Calculated properties

Formula	Case	Theory	Initial-state Bader charge of Hf (no core hole) [e]	Atoms-in-molecules (AIM) charge on Hf with the core vacancy present and its charge counted [e]	Initial-state Hf 4f7/2 CLS range over like atoms (max − min) [eV]
hydroxylated monoclinic HfO2(-111), with 2.3 terminal OH and 2.3 bridging OH per nm²	surface Hf atom (bonded to 6 O, and to O of the adsorbate; 1.9 Å below the adsorbate-free surface's top heavy atom; one of 2 alike) beside intact adsorbed tricarbonyl(1,3-cyclohexadiene)ruthenium, coverage 0.76 per nm²	r2SCAN on r2SCAN+rVV10 geometries	2.65	2.79	0.07